First-principles data

formula  symmetry  theory  remark  result
orthorhombic MgCdZn$_{3}$Se$_{5}$  Imm2  GGA-PBEsol  doubtful  static dielectric constant κ 10
orthorhombic WZrO$_{4}$  Imm2  SOGGA  -  electronic DOS in a window of about ±0.2 eV centered on the Fermi energy 0.641 states/eV per atom
tetragonal TiMo$_{2}$N  P4/nmm  GGA-PBEsol  -  lowest optical phonon frequency at Γ (imaginary shown as negative) 102.0 cm-1; basal-plane resistivity due to electron-phonon scattering at room temperature 22.12 uOhm cm; c-axis ρ$_{e}$-ph at room temperature 50.79 uOhm cm; EPC constant λ 0.659; conduction-electron mean free path at room temperature 5.717 nm
monoclinic Cs$_{2}$Na$_{3}$LiAsP  Pm  PET-OMat-S (machine-learned potential)  -  highest zone-center phonon frequency of the computed cell 287.1 cm-1; mixing energy relative to Cs$_{2}$Na$_{3}$LiAs$_{2}$ and Cs$_{2}$Na$_{3}$LiP$_{2}$ in the Pm structure 2.804 meV atom⁻¹
tetragonal KSe$_{4}$S$_{4}$  I$\bar{4}$  MS-B86bl  -  average volume per atom 40 A^3/atom
tetragonal AgAuZnCl$_{4}$  I$\bar{4}$  WC  doubtful: it includes the strain energy of another functional's geometry  mixing energy relative to Ag$_{2}$ZnCl$_{4}$ and Au$_{2}$ZnCl$_{4}$ in the I$\bar{4}$ structure -20.35 meV atom⁻¹
MgPb2SnSe2S2  P2/m  vdW-DF3-opt1  doubtful: the cell and its end members may not have kept one structure  mixing energy relative to MgPb$_{2}$SnS$_{4}$ and MgPb$_{2}$SnSe$_{4}$ in the P2/m structure 18.63 meV atom⁻¹
rhombohedral Cu$_{2}$ZrCl$_{6}$  R3  DD-r2SCANH  -  calculated smallest valence-to-conduction band gap at the same k-point 3.972 eV